hexagonal La2RuIr3 [#194], (10-10) slab, 9.4 Å thick film by r²SCAN => nearest-neighbor distance averaged over all atoms 2.773 Å, film thickness measured between the outermost atomic centers 8.118 Å, shortest interatomic distance 2.550 Å
cubic AlN [#216], Ru substitutional on Al (RuAl), doped with 3.7% ruthenium by HSE => calculated widest gap in the density of states around EF 1.497 eV, calculated E_gap (HOMO-LUMO) 0.000 eV, total magnetic moment per cell 1 μ_B, maximum local spin moment 0.415 μ_B [expt.: undoped AlN (zincblende, F-43m): band gap = 5.4 eV (0 K)]
C54 TiSi2, potassium substituting for titanium, 6.25% K by HSE => density of electronic states g(E) within roughly 0.4 eV on either side of the Fermi level 0.279 states/eV per atom
Ba2CuF6 [Cmce], neutral F vacancy (12-fold site), 36-atom cell by GGA-PBEsol => total magnetic moment per cell 3 μ_B, maximum local spin moment 0.586 μ_B
defect chalcopyrite HgAl2S4, Si substitutional on Al (SiAl) (site 1 of 2), 1 in every 10 substituted by r²SCAN+D3(BJ)-ATM => energy of substitution 2.68 eV
monoclinic PtNi2Cu3 [#8], (010) slab, 7.8 Å thick film by BEEF-vdW => net magnetization 0.17 Bohr magnetons per atom
SrCuO2, slab model of the (100) surface, about 9 Å thick, with cobalt in place of the outermost copper by optB88-vdW => density of electronic states g(E) within roughly 0.2 eV on either side of the Fermi level 0.524 states/eV per atom, maximum local spin moment 1.504 μ_B
monoclinic La2FeCoCGe2 [#8], (010) slab, 8.0 Å thick film by GGA-PBEsol => γ_surf 1.76 J/m²
half-Heusler TiPdGe, neutral Ti antisite on the Ge site (TiGe), supercell of 24 atoms by r²SCAN => average displacement of first-nearest-neighbor atoms away from the defect site -0.073 Å, max. displacement of host atoms 0.073 Å
monoclinic LaInO3 [#11], (010) slab, 8.2 Å thick film by r²SCAN => conduction band minimum below the vacuum level 2.40 eV
hexagonal Hf2InN [#194] by r²SCAN+SOC => density of electronic states g(E) within roughly 0.4 eV on either side of the Fermi level 0.330 states/eV per atom
tetragonal Cu3AuIn8 [#89] by r²SCAN+SOC => density of electronic states g(E) within roughly 0.4 eV on either side of the Fermi level 0.327 states/eV per atom
tetragonal CoPtCu2 [#119] by MACE-MPA-0 (machine-learned potential) => G_VRH 60.11 GPa, VRH Young's modulus 160.7 GPa, c11 199.7 GPa, c12 136.1 GPa, c13 147.6 GPa, c33 224.1 GPa
trigonal NiCu2Zn3 [#164], neutral Cu antisite on the Zn site (CuZn) (next to 7 Cu and 1 Ni), 36 atoms per supercell, pure elements as reference by r²SCAN (remark: doubtful) => formation enthalpy 0.32 eV
orthorhombic Au12In3Sb [#42] by HSE03 => density of electronic states g(E) within roughly 0.4 eV on either side of the Fermi level 0.256 states/eV per atom
tetragonal ZrIn2Ga [#139], (100) slab, 6.1 Å thick film by GGA-PBEsol => electron work function 4.27 eV
tetragonal Hf5CuZn4 [#123], neutral Hf vacancy (VHf) (site 1 of 3), 40 atoms per supercell, pure elements as reference by r²SCAN => formation enthalpy 1.98 eV
rhombohedral Ag3Cu4 [#146], Au substitutional on Cu (AuCu) (site 1 of 2), 1 in every 16 substituted by r²SCAN+SOC => density of electronic states g(E) within roughly 0.4 eV on either side of the Fermi level 0.276 states/eV per atom
AlPtPd2 [C2/m] by GGA-PBEsol => Debye temperature ΘD from the average sound velocity 334.5 K
monoclinic ordered Ga0.2Al0.8P0.4Sb0.6 [#8], (010) slab, 8.3 Å thick film by GGA-PBEsol => calculated lowest direct band-gap energy E_dir 1.012 eV
trigonal SiBi4Te7 [#164], Sb substitutional on Bi (SbBi) (site 1 of 2), 1 in every 16 substituted by LDA => calculated widest gap in the density of states around EF 0.248 eV, calculated E_gap (HOMO-LUMO) 0.248 eV
RhPt2Bi4, slab model of the (001) surface, ~12 Å thick, indexed on the ordered crystal's axes by HISS+SOC => density of electronic states g(E) within roughly 0.2 eV on either side of the Fermi level 0.441 states/eV per atom
hexagonal Mg3La3PdIn2 [#189], (10-10) slab, 19.8 Å thick film by r²SCAN+SOC => density of electronic states g(E) within roughly 0.2 eV on either side of the Fermi level 0.977 states/eV per atom
orthorhombic ZrAuGa [#62] by HSE (remark: doubtful: it includes the strain energy of another functional's geometry) => formation energy per atom -0.68 eV per atom